Computed values

Compound  Space group  Case  Method  Remark  Result
the gas-phase ion-pair formation e⁻ + CoH(CO)4 → Co(CO)4⁺ + H⁻ + e⁻  -  -  B2GP-PLYP-D3(BJ)//ωB97X-D3(BJ)  not checked against measurements; the double hybrid and the other functionals disagree; a ground state's spin is unsure  thermochemical reaction threshold ΔE(0 K) 11.09 eV
amorphous SiO2 with 4.1 OH per nm²  -  C atom (in C6H6N; bonded to H and 2 C; one of 5 alike) of the adsorbed product of the step OH* + aniline → NHPh* + H2O, coverage 0.69 per nm²  r²SCAN on r²SCAN+rVV10 geometries  one small patch, and a learned potential made the glass; the surface is metastable, as it has a lower form; the product may have lower forms  net Bader charge of the carbon atom in the ground state -0.05 e; QTAIM charge of C in the presence of the core hole, including the hole's charge -1.24 e; Bader electrons gained by the adsorbate upon core-hole creation (overestimates the charge transfer) 0.08; initial-state ΔBE(C 1s) range across like atoms (max − min) 0.34 eV
Pt_4 on α-Al2O3(0001) with 15.3 μ-OH per nm² (hydroxylated surface)  -  prior to any reaction with the substrate  DFT-PBEsol  the same calculation in r2SCAN+rVV10 missed its lab check; the flat form isn't level  energy of the heaped or upright form less the flat-lying form -1.50 eV
breakdown of Al(CH2CHCH2)(C2H5) already adsorbed on Al/Rh-terminated RhAl(110) into Al(CH2CHCH2)* and C2H5*  -  -  rev-vdW-DF2  the path may not begin at the reactant's pose  r(Al···C) of the scissile bond in the transition structure 2.64 Å; transition-state imaginary-mode wavenumber with immobile slab atoms, sign dropped 149 cm-1; q_Bader(ads) at the TS 0.41 e; E_ZPE(TS) − E_ZPE(IS) -0.09 eV
Ru(CH3C(CH)C(CH2)CH3)* on Ru(0001)  -  -  optB88-vdW//rev-vdW-DF2  the same calculation in rev-vdW-DF2 missed its lab check  formation energy relative to Ru(s), CH4(g) and H2(g) 5.16 eV
aluminum  Fm-3m, No. 225  strained along the (110) plane normal, no lateral cell relaxation  DFT-PBEsol  past the first instability in r2SCAN  σ_true at 18% tensile strain 9.91 GPa; σ_true at 21% tensile strain 10.4 GPa; σ_true at 24% tensile strain 10.7 GPa; σ_true at 27% tensile strain 11.0 GPa; σ_true at 30% tensile strain 11.2 GPa; σ_true at 33% tensile strain 11.3 GPa
CCHCHC_ads on molybdenum (110)  -  -  RPBE//rev-vdW-DF2  the same calculation in rev-vdW-DF2 missed its lab check  formation energy relative to CH4(g) and H2(g) 4.27 eV
aluminum arsenide  -  Fe_{Al} defect, neutral charge state, spin moment 5 μB, defect density 1×10²⁰ cm⁻³, within the RTA at 300 K  HSE06 (partly with r²SCAN force constants) + T-matrix and Boltzmann transport  the same calculation in r2SCAN missed its lab check; leaves out scattering by the defect's spin or reorientation  phonon frequency at 50% cumulative lattice thermal conductivity 1.9 THz; phonon mean free path (MFP) at which cumulative κ reaches 50% of the total 280 nm
amorphous Si3N4 with 4.3×10¹⁴ cm⁻² NH2 and 4.3×10¹⁴ cm⁻² NH  -  reaction CHO2* + H2O → HCOOH + OH* at a full inhibitor layer of HCOOH (bound by HCOOH + NH2* → CHO2* + NH3; 4.3 per nm²), surface cell area 1.16 nm², p = 10 Pa  transition-state theory on optB88-vdW//r²SCAN+rVV10  r2SCAN+rVV10 missed its lab check on layers' densities and losses; its edge-sharing tetrahedra may be unusually reactive; one patch of a glass that a learned potential made; the loss may only thin the layer; the slab has a lower form  log10(net TOF / s⁻¹) at 150 °C, without competing reactions -3.6; log10(net TOF / s⁻¹) at 250 °C, without competing reactions -2.9; log10(net TOF / s⁻¹) at 350 °C, without competing reactions -2.5; log10(net TOF / s⁻¹) at 450 °C, without competing reactions -2.1
Si28B6P4O75 glass (a borophosphosilicate with Si, B and P in the atomic proportions 14:3:2)  -  reaction P-O + H2O → P-OH + H-O of one molecule with one P-O bond, single representative site, bond length 1.56 Å, bond angle 147° at the leaving O, nearest neighbors 4 O for the attacked P and 1 P and 1 Si for the leaving O  r²SCAN on r²SCAN+rVV10 geometries  the same calculation in r2SCAN+rVV10 missed its lab check on reaction energies; the glass is a bond-switching model  energy change on reaction, starting from the free gas and the gas-free glass (negative when favoured) -0.35 eV
rhodium thermal ALD on Rh(211), metal precursor [RhCl(PF3)2]2, co-reactant CH3OH  -  doses: 10 Pa for 2 s then 100 Pa for 10 s, with 5 s purges  a mean-field microkinetic model on optB88-vdW//rev-vdW-DF2 (worse than guessing on published processes)  this model missed its lab check; every site acts as a step edge in the model; near this end, growth that counts as self-limited may still rise with the dose  atomic layer deposition window, upper temperature (scanned 50–400 °C) 350 °C
hydroxylated (-111) surface of monoclinic HfO2 with 2.3 terminal and 2.3 bridging OH groups per nm²  -  C atom (in C2H5S; bonded to 3 H and C) of the adsorbed product of the step OH* + EtSH → SEt* + H2O, at a coverage of 0.76/nm²  r²SCAN on r²SCAN+rVV10 geometries  the product may have lower forms  net Bader charge of the carbon atom in the ground state 0.06 e; QTAIM charge of C in the presence of the core hole, including the hole's charge -1.09 e; Bader electrons gained by the adsorbate upon core-hole creation (overestimates the charge transfer) 0.17
reaction Al(dmap)(CH3)2* → Al(dmap)(CH3)* + CH3* on Al-terminated θ-CuAl2(001)  -  dmap: 1-dimethylamino-2-propoxide  harmonic transition-state theory on rev-vdW-DF2  this method missed its lab check on barriers  log₁₀ of the forward rate constant kf (s⁻¹) at 200 °C 8.5; log₁₀ of the forward rate constant kf (s⁻¹) at 300 °C 9.1; log₁₀ of the forward rate constant kf (s⁻¹) at 400 °C 9.6; log10 of the site-normalized backward rate constant in s⁻¹ at unit coverages, 300 °C 7.3; log10 of the reactive sticking coefficient at 300 °C 0.0
NiAs-type SnAu  -  -  RPBE  not checked against measurements  ρ₀λ product along a (constant mean free path approximation) 10.9 ×10⁻¹⁶ Ω m²; product of bulk resistivity and electron mean free path for current along c, with constant mean free path 13.1 ×10⁻¹⁶ Ω m²; product of bulk resistivity and electron mean free path, averaged over current directions, with constant mean free path 11.5 ×10⁻¹⁶ Ω m²
nickel disilicide  Fm-3m, No. 225  γ-line for a rigid shift of 1/2[1-10] on the (111) plane, slip between atomic layers 1.56 Å apart, 3% tension along the plane normal, energies as enthalpies at fixed normal stress  PBEsol on r²SCAN geometries  not checked against measurements; the true top may lie between two points  γus (normal and lateral relaxation) 534 mJ/m²
bare Cu(100)  -  ordered monolayer of the carboxylic acid C9H18O2 (R-COOH → RCOO* + ½ H2, R = octyl)  r²SCAN+rVV10 on rev-vdW-DF2 geometries  this kind of calculation missed its lab check  optimal packing density among 3.94, 4.51 and 5.26 (lowest energy per molecule) 3.94 molecules/nm²
gas-phase reaction Sc(iPr)3 → Sc(iPr)2 + iPr  -  -  ωB97M(2)//PBE0-D3(BJ)  not checked against measurements  bond dissociation energy at 298 K (as an enthalpy) 268.3 kJ mol⁻¹
amorphous multicomponent oxide with In, Ga and Zn cations in a mole ratio of 10:1:1  -  O atom (neighbours In at 2.08 Å (which has 6 O), In at 2.18 Å (6 O), In at 2.26 Å (6 O), In at 2.63 Å (5 O); 2.6 Å from the defect) at an O vacancy (charge 0; the missing O was bonded to 2 In and 1 Zn; nearest metals In at 1.7 Å, In at 1.9 Å, Zn at 2.1 Å, In at 3.4 Å and In at 3.5 Å)  HSE06 ΔSCF on r²SCAN geometries  not checked against measurements; a learned potential made the glass; it may ionize in a larger cell  O 1s core-level binding energy shift relative to the O average in the defect-free film -0.39 eV
AuY  Cmcm, No. 63  r2SCAN-optimized geometry with lattice parameters a < c < b  DFT (r2SCAN)  -  ρ₀λ product along a (constant mean free path approximation) 14.1 ×10⁻¹⁶ Ω m²; b-axis ρ₀λ figure of merit in the constant-mean-free-path approximation 17.6 ×10⁻¹⁶ Ω m²; product of bulk resistivity and electron mean free path for current along c, with constant mean free path 15.9 ×10⁻¹⁶ Ω m²; ratio λ/⟨σ⟩ of mean free path to direction-averaged conductivity (constant λ) 15.7 ×10⁻¹⁶ Ω m²
polar orthorhombic (Pca21) ZrO2 with Cr on 6.25% of the cation sites and compensating vacancies on 1.56% of the O sites  -  fully relaxed, one Zr30Cr2O63 special quasirandom structure (SQS), single-domain, x_1 along the long axis and x_3 along P, with P referenced to fluorite  DFT (LDA)  not checked against measurements  stiffness matrix element C11 370 GPa; stiffness matrix element C22 382 GPa; stiffness matrix element C33 359 GPa; stiffness matrix element C23 133 GPa; stiffness matrix element C13 127 GPa; stiffness matrix element C12 159 GPa
gaseous SnCl2(OH2)  -  name: aquadichlorotin  r²SCAN-D4//ωB97X-D3(BJ)  not checked against measurements  vertical ionization energy 9.54 eV; adiabatic ionization potential 9.02 eV; electron affinity (vertical) 0.36 eV; EA (adiabatic, anion made up of loosely associated fragments) 1.42 eV; anion VDE (anion is a weakly bound complex of fragments) 2.16 eV
the reaction CH3CH* → CH3C* + H* on Ir(111)  -  -  harmonic transition-state theory on RPBE//rev-vdW-DF2  the saddle is mainly another motion than the bond's breaking  log₁₀ of the forward rate constant kf (s⁻¹) at 200 °C 12.6; log₁₀ of the forward rate constant kf (s⁻¹) at 300 °C 12.6; log₁₀ of the forward rate constant kf (s⁻¹) at 400 °C 12.6; log10 of the site-normalized backward rate constant in s⁻¹ at unit coverages, 300 °C 3.3
gas-phase reaction InFCl2 → InFCl + Cl  -  -  PBE0-D3(BJ)  not checked against measurements  bond dissociation energy at 298 K (as an enthalpy) 349.4 kJ mol⁻¹; ΔS(298 K, 1 bar) for the reaction 136 J/(mol K)
bilayer of MoSSe (S-Mo-Se from the bottom) on WSe2 in AbA AbA stacking  -  anion positions in capital letters, lowest plane first, strained to remove the lattice mismatch  rev-vdW-DF2  not checked against measurements  potential step (top vacuum minus bottom vacuum) 652.2 mV